First-principles data

formula & space group & functional & excess of the smallest direct bandgap over the fundamental bandgap at the DD-r2SCANH level [eV] \\
\hline
Sr2CuO2I & R-3m & DD-r2SCANH with spin-orbit coupling & 0.34 \\